Calculated properties

[r²SCAN on r²SCAN+rVV10 geometries] SiO2(101) (α-cristobalite, single SiOH: 4.9 nm⁻²), O atom (in Cl2HOZr; bonded to H and Zr; donating an H bond to O) of the adsorbed product of the step O-ZrCl3* + H2O → O-ZrCl2(OH)* + HCl (earlier: ZrCl4 binds at O-H and loses Cl as HCl), coverage 0.61 per nm² (remark: the product may have lower forms): initial-state Bader charge of O (no core hole) = -1.26 e, Q_Bader of O (final state, incl. core-hole charge) = -0.95 e, increase in the adsorbate's Bader electron population with the core hole (an overestimate of the charge transfer) = 0.16
[DFT (r2SCAN)] alpha-Al2O3 in R-3c, C on O's site next to N on O's site, charge +3: Q_O (Bader, single atom at r = 2.8 Å from the defect centre) = -1.64 e, Q_Al (Bader, single atom at r = 3.0 Å from the defect centre) = 2.49 e, Q_O (Bader, single atom at r = 3.0 Å from the defect centre) = -1.68 e, Q_O (Bader, single atom at r = 3.3 Å from the defect centre) = -1.67 e, Q_Al (Bader, single atom at r = 3.8 Å from the defect centre) = 2.50 e, Q_O (Bader, single atom at r = 3.8 Å from the defect centre) = -1.67 e
[DFT (r2SCAN)] monoclinic HfO2 in P21/c, interstitial H next to interstitial N, charge 0: Q_O (Bader, single atom at r = 4.3 Å from the defect centre) = -1.35 e, Q_O (Bader, single atom at r = 4.6 Å from the defect centre) = -1.35 e, Q_O (Bader, single atom at r = 5.3 Å from the defect centre) = -1.28 e
[DFT (r2SCAN)] IGZO (InGaZnO4) in P2/m, aluminum–oxygen complex (Al_{Zn}–O_{i}), Ga and Zn ordered in rows, charge -1, on the O site with 2 Ga at 1.89 to 1.90 Å and 2 Zn at 1.99 to 2.34 Å: average Bader charge of 2 O atoms 2.7 Å from the defect center = -1.42 e, Q_O (Bader, single atom at r = 3.1 Å from the defect centre) = -1.31 e, Q_Zn (Bader, single atom at r = 3.2 Å from the defect centre) = 1.37 e, Q_Zn (Bader, single atom at r = 3.3 Å from the defect centre) = 1.37 e, Q_O (Bader, single atom at r = 3.3 Å from the defect centre) = -1.31 e, average Bader charge of 2 O atoms 3.7 Å from the defect center = -1.31 e
[DFT (r2SCAN)] HfZrO4 in Pc, Y on Zr's site next to a vacancy of O, polar orthorhombic phase, Hf and Zr in alternate (001) planes, charge +1, on the O site with 2 Zr at 2.04 to 2.16 Å and 1 Hf at 2.13 Å: Q_O (Bader, single atom at r = 2.2 Å from the defect centre) = -1.35 e, Q_O (Bader, single atom at r = 2.4 Å from the defect centre) = -1.35 e, average Bader charge of 2 O atoms 2.5 Å from the defect center = -1.34 e, Q_O (Bader, single atom at r = 2.8 Å from the defect centre) = -1.34 e, Q_O (Bader, single atom at r = 2.9 Å from the defect centre) = -1.35 e, Q_O (Bader, single atom at r = 3.0 Å from the defect centre) = -1.33 e